Calculated properties

At the r2SCAN level, CaAg2S2 [P-3m1] shows a formation energy of -1.04 eV per atom.
According to r2SCAN, KRhTe2 [R-3m] has a computed smallest direct gap of 0.964 eV.
According to TASK, tetragonal Ba2MgSe2Cl2 [I4/mmm] has a hole mass (harmonic mean over directions) of 0.705 m_e.
Experimentally, Bi2Te3 (R-3m) has a smallest direct gap of 0.18 eV. At the HSE06 level, rhombohedral bismuth telluride (Bi2Te3) [R-3c] shows a computed smallest direct gap of 1.091 eV.
According to TASK, tetragonal cesium rubidium calcium arsenide (CsRbCa2As2) [P4mm] has a computed band gap of 3.20 eV.
According to r2SCAN, tetragonal lithium platinum hydride (LiPtH) [P4/mmm] has a resistivity times mean free path, ρλ (along c) of 15.69 10⁻¹⁶ Ω m².
At the PBEsol level, monoclinic lanthanum scandium oxide (LaSc5O9) [Cm] shows a lowest optical phonon at the zone centre (negative if imaginary) of 95.40 cm⁻¹, a mean electronic relative permittivity of 5.062 and a long-wavelength refractive index (mean over directions) of 2.250.
According to PBEsol, trigonal Ga9NAs8 [P31m] (+1.6% isotropic strain within the (10-10) plane) has an energy relative to the unstrained cell of 5.123 meV/atom and a mean in-plane stress, positive in tension of 2.431 GPa.